r2SCAN run on Sr8Al12O24TeSe in P-43m, (110) surface (remark: may be polar) finished: surface energy = 1.30 J/m2
r2SCAN run on CuAu4 in R-3m finished: formation energy = 0.00 eV/atom